Computed values

r2SCAN run on Co21Mn2B6 [Fm-3m] finished: N(EF) = 0.87 per eV per atom
r2SCAN run on Zn2Au2CaSr [P-3m1] finished: N(EF) = 0.52 per eV per atom
r2SCAN run on YLa3 [Cmmm] finished: N(EF) = 1.49 per eV per atom
r2SCAN run on L10 PdMn finished: N(EF) = 0.11 per eV per atom
r2SCAN run on Cr3RuRh4 [I4/mmm] finished: N(EF) = 0.75 per eV per atom
r2SCAN run on Cu4Sc2YSi4 [Immm] finished: N(EF) = 0.21 per eV per atom
r2SCAN run on PdIrCa4 [C2/c] finished: N(EF) = 0.40 per eV per atom
r2SCAN run on In3ZnMg4 [P4/mmm] finished: N(EF) = 0.34 per eV per atom
r2SCAN run on PbZr2C [P63/mmc] finished: N(EF) = 0.41 per eV per atom
r2SCAN+rVV10 run on SrLa5Sb6 [C2/m] finished: N(EF) = 0.43 per eV per atom
r2SCAN run on Cu8Ge [I4/mmm] finished: N(EF) = 0.28 per eV per atom
r2SCAN run on Sn9Ca2Sr [P4/mmm] finished: N(EF) = 0.27 per eV per atom
r2SCAN+rVV10 run on Pd3NiSe8 [C2/m] finished: N(EF) = 0.40 per eV per atom
r2SCAN run on InMo4Ti5 [P4/mmm] finished: N(EF) = 1.26 per eV per atom
r2SCAN run on Y4Rh7Bi6 [Im-3m] finished: N(EF) = 0.47 per eV per atom
r2SCAN run on AlTb2Ge3 [Pnma] finished: N(EF) = 0.36 per eV per atom
r2SCAN+rVV10 run on Sn2Y6AsTe3 [C2/m] finished: N(EF) = 0.21 per eV per atom
r2SCAN run on YPtSn [P-62m] finished: N(EF) = 0.30 per eV per atom
r2SCAN run on FePd3Pt12 [P4/mmm] finished: N(EF) = 1.23 per eV per atom
r2SCAN run on V4GaSiN2 [P-6m2] finished: N(EF) = 0.70 per eV per atom
r2SCAN run on PdMgSi [P21/c] finished: N(EF) = 0.27 per eV per atom
r2SCAN+U run on Sr7CaMn4Fe4O24 [R3m] finished: N(EF) = 0.19 per eV per atom
r2SCAN run on Sn2PtLa [Immm] finished: N(EF) = 0.38 per eV per atom
r2SCAN run on Zr4MnNiP2 [Pm] finished: N(EF) = 0.48 per eV per atom
r2SCAN run on BiZn12 [I4/mmm] finished: N(EF) = 0.30 per eV per atom
r2SCAN run on HfNb2Mo3 [P4/mmm] finished: N(EF) = 1.00 per eV per atom
r2SCAN run on RuNb4Ta3 [P4/mmm] finished: N(EF) = 0.92 per eV per atom
r2SCAN run on V5Ge3C [P63/mcm] finished: N(EF) = 0.60 per eV per atom
r2SCAN run on Al5Y4Si6 [Cmc21] finished: N(EF) = 0.38 per eV per atom
r2SCAN run on CoZrLa [P4/nmm] finished: N(EF) = 0.91 per eV per atom
r2SCAN run on HfCu6Zn5 [Cmmm] finished: N(EF) = 0.25 per eV per atom
r2SCAN run on TaGdC2 [R-3m] finished: N(EF) = 0.15 per eV per atom